Simulation summary

formula, symmetry, system, method, remark, result
orthorhombic Au3AgBi2In2, #25, -, PBEsol, -, density of states within about 0.4 eV of the Fermi level 0.388 states/eV per atom; energy relative to the Pmmm order -34.22 meV/atom
monoclinic Ba2Mg6GaSi2, #8, -, r2SCAN, -, density of states within about 0.4 eV of the Fermi level 0.408 states/eV per atom
trigonal ordered BaI1.5Br0.5, #164, -, HSE06, doubtful: two programs disagree under PBEsol, electron effective mass 0.37 m_e
orthorhombic HfSnO4, #31, uniaxially strained by +1% along [001], r2SCAN, -, lattice constant a 3.200 Å; lattice constant b 9.530 Å; lattice constant c 4.844 Å; density 8.121 g/cm³; mean distance to the nearest neighbour 2.070 Å; shortest distance from O to its first shell of neighbours 2.065 Å
triclinic HgBe2Zn2STe4, #1, -, PBEsol, -, formation energy -0.37 eV/atom
tetragonal BaTa7O9, #123, -, BEEF-vdW, doubtful: it includes the strain energy of another functional's geometry, formation energy -2.27 eV/atom
rhombohedral Ir3RuO8, #148, -, r2SCAN, -, formation energy -0.94 eV/atom
trigonal MnPdPtO6, #163, (0001)-layered antiferromagnetic order, SCAN+rVV10, -, largest spin moment on one atom 2.787 μB; energy relative to the ferromagnetic start 0.45 meV per Mn atom